Calculated properties

Calculations on the (100) surface of NpAs2 (space group P4/nmm) (3.9 Å film) with HSE yield a calculated band gap of 0.00 eV.
Calculations on a (001) film of Sr2SbBr (about 10 Å thick ({100} on the underlying cubic axes), with P for the outermost Sb) with WC yield a calculated band gap of 1.05 eV.
With DFT-LDA, we obtain for orthorhombic AlGa3Sb2As2 (space group Amm2, No. 38) a calculated band gap of 0.00 eV.
With HSE, we obtain for hexagonal Y3CBi(10-10) surface (space group P6_3/mmc, No. 194) (17.5 Å slab) a calculated band gap of 0.00 eV.
With r²SCAN0, we obtain for wurtzite gallium arsenide a calculated band gap of 2.20 eV. Experimentally, GaAs (cubic, F-43m) has a band gap of 1.42 eV (direct).
With GGA-PBEsol, we obtain for monoclinic Ca2Ni2Ge(100) surface (space group C2/c, No. 15) (8.9 Å slab) a calculated band gap of 0.00 eV.
With HSE, we obtain for C49 hafnium digermanide(100) surface (3.8 Å slab) a calculated band gap of 0.00 eV. Experiment gives bulk HfGe2 (Cmcm) a band gap of 0 eV (a metal, no gap).
Calculations on tetragonal Sc3SnO(100) surface (space group P4/mbm, No. 127) (9.2 Å slab) with GGA-PBEsol yield a calculated band gap of 0.00 eV.
Calculations on hexagonal IrNi5(10-10) surface (space group P-62m, No. 189) (3.8 Å slab) with DFT-LDA yield a calculated band gap of 0.00 eV.
Calculations on the (11-20) facet of rhombohedral palladium monotelluride (PdTe) (space group R3m, No. 160) (11.0 Å slab) with HSE yield a calculated band gap of 0.00 eV. Experimentally, bulk PdTe (NiAs type, P63/mmc) has a band gap of 0 eV (a metal, no gap).
With r²SCAN+rVV10, we obtain for orthorhombic Ga3Al2P4Sb(010) surface (space group Imm2, No. 44) (5.9 Å slab) a calculated band gap of 0.00 eV.
With HSE, we obtain for trigonal ZrGe2O6 (space group P-31m, No. 162) a calculated band gap of 5.36 eV.
With MS0, we obtain for trigonal TiNbCAs (space group P-3m1, No. 164) a calculated band gap of 0.00 eV.
Calculations on tetragonal CaMg2Cu2(100) surface (space group I4/mmm, No. 139) (8.3 Å slab) with HSE yield a calculated band gap of 0.00 eV.
Calculations on monoclinic Ti4PbSiN2 (space group P2/m, No. 10) with GGA-PBEsol yield a calculated band gap of 0.00 eV.
Calculations on the (110) surface of Nb5V (space group C2/m) (12.2 Å film) with GGA-PBEsol yield a calculated band gap of 0.00 eV.